Calculated properties

## tetragonal TaMn2Ni9 [P4/mmm, #123]
r2SCAN results
L*: 82
a* (CIELAB colour): 0.00
b* (CIELAB color): -1
CIELAB chroma C*: 1

## orthorhombic KGaGeTe3 [Cmcm, #63]
r²SCAN+rVV10 results
L*: 69
a* (CIELAB colour): -1
b* (CIELAB color): 0.00
CIELAB chroma C*: 1

## Ba2IrN2 [I4/mmm]
r2SCAN results
L*: 54
a* (CIELAB colour): 1
b* (CIELAB color): -10
CIELAB chroma C*: 10

## orthorhombic CaMg2Cu [Cmcm, #63]
r2SCAN results
L*: 86
a* (CIELAB colour): -3
b* (CIELAB color): -6
CIELAB chroma C*: 6

## monoclinic ZrPtZn11 [C2/m, #12]
r2SCAN results
L*: 79
a* (CIELAB colour): 4
b* (CIELAB color): 3
CIELAB chroma C*: 5

## Ta3AuN [Cmcm]
r2SCAN results
L*: 77
a* (CIELAB colour): 2
b* (CIELAB color): 0.00
CIELAB chroma C*: 2

## hexagonal NbNiAu [P-6m2, #187]
r2SCAN results
L*: 83
a* (CIELAB colour): 0.00
b* (CIELAB color): -5
CIELAB chroma C*: 5

## tetragonal AuZnAl4 [P4/mmm, #123]
r2SCAN results
L*: 77
a* (CIELAB colour): -3
b* (CIELAB color): -13
CIELAB chroma C*: 13

## tetragonal NbRhPdPt [I-4m2, #119]
r2SCAN results
L*: 79
a* (CIELAB colour): 2
b* (CIELAB color): -5
CIELAB chroma C*: 5

## Heusler Ni2MnSi
r2SCAN results
L*: 71
a* (CIELAB colour): -12
b* (CIELAB color): 2
CIELAB chroma C*: 13

## Pd6PtCu [P4/mmm]
r2SCAN results
L*: 87
a* (CIELAB colour): 2
b* (CIELAB color): 3
CIELAB chroma C*: 4

## Ba3Au2Sb2 [C2/m]
r²SCAN+rVV10 results
L*: 65
a* (CIELAB colour): -1
b* (CIELAB color): -4
CIELAB chroma C*: 4

## monoclinic Ba3Ga2Sn4 [C2/m, #12]
r2SCAN results
L*: 77
a* (CIELAB colour): 0.00
b* (CIELAB color): -3
CIELAB chroma C*: 3

## rhombohedral WPd2Cu [R3m, #160]
r2SCAN results
L*: 81
a* (CIELAB colour): 0.00
b* (CIELAB color): 0.00
CIELAB chroma C*: 0.00

## monoclinic Nb2NiSe4S2 [C2/m, #12]
r²SCAN+rVV10 results
L*: 67
a* (CIELAB colour): -3
b* (CIELAB color): 5
CIELAB chroma C*: 6

## hexagonal Sr2Mg6Au3 [P-62m, #189]
r2SCAN results
L*: 91
a* (CIELAB colour): 2
b* (CIELAB color): 2
CIELAB chroma C*: 3

## orthorhombic YPdIn [Pnma, #62]
r2SCAN results
L*: 79
a* (CIELAB colour): 1
b* (CIELAB color): 5
CIELAB chroma C*: 5

## tetragonal BaAg5In [I-4m2, #119]
r2SCAN results
L*: 84
a* (CIELAB colour): 2
b* (CIELAB color): 6
CIELAB chroma C*: 6

## tetragonal Hf2Ni9Ge [P4/mmm, #123]
r2SCAN results
L*: 82
a* (CIELAB colour): 2
b* (CIELAB color): 6
CIELAB chroma C*: 6

## rhombohedral SrCaIrAl [R3m, #160]
r²SCAN+rVV10 results
L*: 72
a* (CIELAB colour): -2
b* (CIELAB color): -8
CIELAB chroma C*: 9

## monoclinic La3Ni2Ga4 [C2/m, #12]
r2SCAN results
L*: 77
a* (CIELAB colour): 2
b* (CIELAB color): -2
CIELAB chroma C*: 3

## Ta4NiPt [P4/mcc]
r2SCAN results
L*: 79
a* (CIELAB colour): 1
b* (CIELAB color): 2
CIELAB chroma C*: 2

## Ba3Au2Si4 [C2/m]
r2SCAN results
L*: 66
a* (CIELAB colour): 7
b* (CIELAB color): -1
CIELAB chroma C*: 7

## tetragonal Ca2AgAu4Ga3 [P-4m2, #115]
r2SCAN results
L*: 88
a* (CIELAB colour): -1
b* (CIELAB color): 7
CIELAB chroma C*: 7

## monoclinic Y6ZnS5 [C2/m, #12]
r2SCAN results
L*: 74
a* (CIELAB colour): 0.00
b* (CIELAB color): 14
CIELAB chroma C*: 14

## La2Ni4GaAl [P-3m1]
r2SCAN results
L*: 79
a* (CIELAB colour): 0.00
b* (CIELAB color): 4
CIELAB chroma C*: 4

## tetragonal Y2Pt4Zn3Ga [P-4m2, #115]
r2SCAN results
L*: 81
a* (CIELAB colour): -1
b* (CIELAB color): 14
CIELAB chroma C*: 14

## orthorhombic Hf2Ir3Pt3 [Pmmm, #47]
r2SCAN results
L*: 74
a* (CIELAB colour): 4
b* (CIELAB color): -6
CIELAB chroma C*: 7

## TiNbCu2Ge4 [P4mm]
r2SCAN results
L*: 79
a* (CIELAB colour): 0.00
b* (CIELAB color): 1
CIELAB chroma C*: 1

## TaNb12Au3 [Pmmm]
r2SCAN results
L*: 84
a* (CIELAB colour): 0.00
b* (CIELAB color): 2
CIELAB chroma C*: 2

## tetragonal Ti2TaZnC [P4/mmm, #123]
r2SCAN results
L*: 78
a* (CIELAB colour): 1
b* (CIELAB color): -5
CIELAB chroma C*: 5

## orthorhombic Ca7Sb3N2 [Cmmm, #65]
r2SCAN results
L*: 57
a* (CIELAB colour): -1
b* (CIELAB color): -10
CIELAB chroma C*: 10